Calculated properties

| Crystal | Case | Theory | Shortest Mn-Rh distance from the solute [Å] | Bader charge of the Mn solute [e] | Hirshfeld magnetic moment of the Mn solute [μB] | Voronoi volume of the Mn solute [Å³] |
|---|---|---|---|---|---|---|
| Mn at the Σ9 (114)[1-10] symmetric tilt grain boundary in fcc Rh | most stable site, one solute atom per 1.23 nm² | r²SCAN | 2.67 | 0.93 | 3.99 | 15.3 |